amorphous In-Ga mixed oxide with a molar In-to-Ga ratio of 1:1, O atom (bonded to 3 Ga; to 1 In and 3 Ga without the defect; 1.94 Å from the defect) at an O vacancy (charge 0; the missing O was bonded to 3 Ga; nearest metals Ga at 1.4 Å, Ga at 1.9 Å, Ga at 2.3 Å, In at 3.4 Å and Ga at 3.7 Å) by LAK on r2SCAN geometries (remark: such values missed their lab check; a learned potential made the glass) → quadrupole coupling C_Q of ¹⁷O 4.76 MHz
amorphous Ga-Zn mixed oxide with a molar Ga-to-Zn ratio of 5:1, O atom (bonded to 2 Ga and 1 Zn; 3.28 Å from the defect) at interstitial H (charge +1; as a hydroxyl; nearest metals Ga at 2.4 Å, Zn at 2.5 Å, Zn at 2.5 Å, Ga at 2.6 Å and Ga at 2.8 Å) by r2SCAN (remark: such values missed their lab check; a learned potential made the glass; the sign means little, as η is near 1) → quadrupole coupling C_Q of ¹⁷O -3.70 MHz, field-gradient asymmetry η 0.98
amorphous 3:2:1 indium-gallium-zinc oxide, O atom (bonded to 1 In and 2 Ga; 3.50 Å from the defect) at interstitial H (charge -1; as H on metal; nearest metals Ga at 1.7 Å, Zn at 1.7 Å, Ga at 2.4 Å, In at 2.9 Å and In at 2.9 Å) by r2SCAN (remark: such values missed their lab check; a learned potential made the glass; usually not the lowest form at this charge) → quadrupole coupling C_Q of ¹⁷O 4.46 MHz, field-gradient asymmetry η 0.23
amorphous In-Zn mixed oxide with a molar In-to-Zn ratio of 2:1, O atom (bonded to 4 In at 2.18 to 2.23 Å), quenched sample no. 3, free of defects by HSE06 on r2SCAN geometries (remark: such values missed their lab check; a learned potential made the glass) → quadrupole coupling C_Q of ¹⁷O -1.81 MHz